Calculated properties

We ran r²SCAN+U on MgMn2O4 [I4_1/amd, no. 141] (absolute temperature 300 K) and found that its cubic anharmonicity of the forces at classical thermal amplitudes as a percentage of the harmonic term is 16, its % of heat-carrying phonon scattering from 4ph processes is 5 and its Wigner coherence term as a percentage of total κ_L is 3.
We ran HSE06 on GeSb4S7 [P-3m1, no. 164] and found that its optical dielectric constant is 15.8, its refractive index (RI) is 3.97, its birefringence is 1.232, its below-gap reflectance is 0.357 and its α_el is 56.1 Å³ per formula unit.
When PtTe2 [P-3m1] is calculated with PBEsol+SOC, the temperature coefficient of resistance (TCR) at 300 K is 0.35 % per K, the specific electrical resistance at 77 K is 3.9 μΩ cm, the ρ_wire (8 nm, 300 K, best of three axes) is 41 μΩ cm, the current-weighted MFP at 300 K is 9.2 nm, the Drude momentum relaxation time at 300 K is 11 fs and the Wiedemann–Franz electronic thermal conductivity at 300 K is 35 W/m·K.
We ran r²SCAN+SOC on Y3CuO6 [P-1, no. 2] (remark: The undoped crystal's own electrons and holes change the coefficient by 10 μV/K or more up to 10¹⁸ per cm³ at 900 K, and the second set's often at heavier doping and lower temperature too. Those values hang on the gap, and on giving electrons and holes the same relaxation time. r2SCAN usually makes a gap too narrow. HSE06 gives these bands a gap of 2.26 eV) and found that its intrinsic S(600 K) along the σ_max axis is 292 μV/K, its intrinsic S(900 K) along the σ_max axis is 142 μV/K, its undoped Seebeck coefficient along the second-best conducting direction at 600 K is -237 μV/K, its undoped Seebeck coefficient along the second-best conducting direction at 900 K is -63 μV/K, its intrinsic Seebeck coefficient along the least conductive principal axis at 600 K is -440 μV/K and its intrinsic Seebeck coefficient along the least conductive principal axis at 900 K is 1 μV/K.
When Pr4O4Se3 [Amm2, no. 38] (absolute temperature 600 K) is calculated with r²SCAN, the cubic anharmonicity of the forces at classical thermal amplitudes as a percentage of the harmonic term is 24, the % of heat-carrying phonon scattering from 4ph processes is 11 and the Wigner coherence term as a percentage of total κ_L is 11.
When electrons in the conduction band of Cu2ZrTeSe2 [C2/m, no. 12] is calculated with r²SCAN+SOC (remark: The undoped crystal's own electrons and holes change the coefficient by 10 μV/K or more up to 10¹⁸ per cm³ at 300 K, up to 10¹⁹ at 600 K and up to 10²⁰ at 900 K, and the second set's often at heavier doping and lower temperature too. Those values, of which some even have their sign reversed, hang on the gap, and on giving electrons and holes the same relaxation time. r2SCAN usually makes a gap too narrow. HSE06 gives these bands a gap of 0.57 eV), the thermoelectric power (TEP) at 900 K with doping of 1e+18 per cubic centimetre is 75 μV/K, the thermoelectric power (TEP) at 900 K with doping of 1e+19 per cubic centimetre is 37 μV/K, the thermoelectric power (TEP) at 900 K with doping of 1e+20 per cubic centimetre is -172 μV/K and the thermoelectric power (TEP) at 900 K with doping of 1e+21 per cubic centimetre is -66 μV/K.
When Na2Zn2Si2O7 [Ama2, no. 40] (absolute temperature 600 K) is calculated with r²SCAN, the median free path of the heat carriers is 11 nm, the thermal-conductivity-weighted median phonon group velocity is 3.0 km s⁻¹ and the τ_median of heat-conducting phonons is 3.6 ps.
We ran r²SCAN+SOC on In4SeS3 [Pmn2_1, no. 31] (remark: The undoped crystal's own electrons and holes change the coefficient by 10 μV/K or more up to 10¹⁸ per cm³ at 900 K, and the second set's often at heavier doping and lower temperature too. Those values hang on the gap, and on giving electrons and holes the same relaxation time. r2SCAN usually makes a gap too narrow. HSE06 gives these bands a gap of 1.48 eV) and found that its Seebeck coefficient α at 600 K without doping is -529 μV/K and its Seebeck coefficient α at 900 K without doping is -430 μV/K.
When CaMnSnO4 [Imma, no. 74] (absolute temperature 600 K) is calculated with r²SCAN+U, the 50% quantile of the κ_L-weighted phonon frequency distribution for a 100 nm grain size is 69 cm⁻¹ and the 90% quantile of the κ_L-weighted phonon frequency distribution for a 100 nm grain size is 263 cm⁻¹.
When KHoW2O8 [C2/c] (at 600 K) is calculated with r²SCAN, the κ_ph ∥ a is 1.5 W/m·K, the LTC along the b-axis is 1.2 W/m·K and the lattice thermal conductivity along [001] is 2.0 W/m·K.
We ran r²SCAN on InAsF6 [R-3, no. 148] and found that its distance to the convex hull is 279 meV per atom, its cohesive energy is 3.58 eV/atom and its mass per unit volume is 4.17 g/cm3.
When LiBa2AlS4 [P2_1/m, no. 11] is calculated with r²SCAN+rVV10, the distance to the convex hull is 0.0 meV per atom, the cohesive energy is 4.77 eV/atom and the mass per unit volume is 3.69 g/cm3.
When Cr(SO4)F [C2/c] (at 600 K) is calculated with r²SCAN+U, the median free path of the heat carriers is 7.6 nm, the thermal-conductivity-weighted median phonon group velocity is 3.5 km s⁻¹ and the τ_median of heat-conducting phonons is 2.0 ps.
We ran r²SCAN+rVV10 on Ba2Bi2O2Te3 [C2/m] (at 600 K) and found that its cubic anharmonicity of the forces at classical thermal amplitudes as a percentage of the harmonic term is 29, its % of heat-carrying phonon scattering from 4ph processes is 21 and its Wigner coherence term as a percentage of total κ_L is 18.
When electrons in Ca2GeS3 [Immm] is calculated with HSE06+SOC, the peak thermoelectric power factor per relaxation time at 300 K is 23 ×10¹⁰ W/(m K² s), the peak thermoelectric power factor per relaxation time at 600 K is 58 ×10¹⁰ W/(m K² s) and the peak thermoelectric power factor per relaxation time at 900 K is 100 ×10¹⁰ W/(m K² s).
When CsAs4F13 [I-4, no. 82] is calculated with r²SCAN, the lattice vibrational free energy at 50 K is 46 meV per atom, the lattice vibrational free energy at 100 K is 41 meV per atom, the lattice vibrational free energy at 200 K is 22 meV per atom, the lattice vibrational free energy at 298 K is -7 meV per atom, the lattice vibrational free energy at 600 K is -135 meV per atom and the lattice vibrational free energy at 1000 K is -361 meV per atom.